DFT results

We ran GGA-PBEsol on ordered InBr0.5I0.5 (C2/m) and found that its mean distance from Br to its 5 nearest neighbours is 3.183 Å.